First-principles data

the gas-phase reaction Ru(C2H5)Cp(CO)2 + Si(OH)(OSiH3)3 → Ru(C2H5)(OH)(CO)2 + Si(OSiH3)3(cyclo[CHCHCHCHCH]) (second reactant: a molecular model of a lone silanol; surface modeled: silica) was studied in ωB97X-D3(BJ), where its distance between the newly bonded Ru and O atoms in the first product equals 1.95 Å, its Mayer bond order of the new Ru-O bond in the first product equals 0.82, its partial atomic charge (Hirshfeld) on Ru in product 1 equals 0.40 e, its length of the newly formed Si–C bond in the second product equals 1.87 Å, its BO_Mayer(Si–C) of the new bond in product 2 equals 0.98 and its Hirshfeld charge q(Si) at the reaction site of product 2 equals 0.56 e.